{"compound": "aluminum fluoride (AlF3)", "system": "knocked-on fluorine atom, α-AlF3 structure, bonded to 2 Al, 176-atom cell at 0 K, kicked about 3° off [11-20], 39° from pointing at a bonded neighbour, on a line that passes 0.2 Å from the F atom 4.8 Å ahead, one trajectory after a recoil of 22.6 eV", "method": "HSE06 on r2SCAN geometries", "remark": "not checked against measurements", "stored energy of the relaxed damage [eV]": 5.58}
{"compound": "hafnium oxide (HfO2)", "system": "knocked-on oxygen atom, monoclinic baddeleyite structure, axes a < b < c, β = 99°, bonded to 3 Hf, 192-atom cell at 0 K, kicked about 3° off [100], 34° from pointing at a bonded neighbour, on a line that passes 1.1 Å from the O atom 2.8 Å ahead, one trajectory after a recoil of 27.1 eV", "method": "r2SCAN", "remark": "not checked against measurements", "stored energy of the relaxed damage [eV]": 4.92}